Compound & Space group & Theory & Remark & net magnetization [Bohr magnetons per atom] \\
\hline
ScPt$_5$Ga$_2$ & #55 & r2SCAN & - & 0.00 \\
BaBeNH$_3$ & #62 & r2SCAN & - & 0.00 \\
LiMgFeCr$_2$VO$_8$ & #12 & r2SCAN & the magnetic order is undecided & 0.00 \\
SrCe$_2$O$_4$ & #227 & r2SCAN & the magnetic order is undecided & 0.29 \\
Hf3ZnC2Bi & R3m & r2SCAN & - & 0.00 \\
Mg2In3As3Te2 & Imm2 & r2SCAN+rVV10 & - & 0.00 \\
Tl$_2$Ca$_2$Te$_3$ & #166 & r2SCAN & - & 0.00 \\
La$_2$NiHfO$_6$ & #14 & r2SCAN+U+rVV10 & - & 0.00 \\
Zn$_{15}$PbSn$_8$Si$_8$P$_{32}$ & #81 & r2SCANh & - & 0.00 \\
Ge$_2$SiO$_6$ & #12 & r2SCAN+rVV10 & - & 0.00 \\
TlBa2F7 & P21/c & r2SCAN & - & 0.00 \\
NiZn$_3$ & #185 & r2SCAN & - & 0.00 \\